Calculated properties

- HgCu2Rh3Mg15 (C2/m): r2SCAN computed E_gap 0.0 eV